How well do first-principles methods describe Cu2MnSnTe4 (I-42m)?

Lattice constant a
- calculated, PBEsol: 6.079 Å
- calculated, PBE: 6.207 Å
- experiment: 6.049 Å (tetragonal)

Lattice constant c
- calculated, PBE: 12.4 Å
- calculated, PBEsol: 12.15 Å
- experiment: 12.098 Å (tetragonal)